thermal ALD of Ru on Ru(0001) from Ru(EtCp)2, then HI, then H2 (doses: 10 Pa for 2 s then 100 Pa for 10 s then 100 Pa for 10 s, with 5 s purges) was studied in a mean-field microkinetic model on r²SCAN+rVV10//rev-vdW-DF2 (worse than guessing on published processes) (remark: this model missed its lab check; the model has no sink for the precursor's carbon, so any that stays limits growth; no growth of Ru, with solid C favoured; that may be false, as this functional puts deposition too far uphill), where its net Ru growth per cycle at 100 °C equals 0.00 atoms/nm², its net Ru growth per cycle at 200 °C equals 0.00 atoms/nm² and its net Ru growth per cycle at 300 °C equals 0.053 atoms/nm².